## SrCaMgTeO6 in Cm
r2SCAN+D3(BJ)-ATM results
remark: doubtful: the cell and its end members may not have kept one structure
excess enthalpy over a mechanical mixture of C2/m Sr2MgTeO6 and C2/m Ca2MgTeO6: 10.08 meV atom⁻¹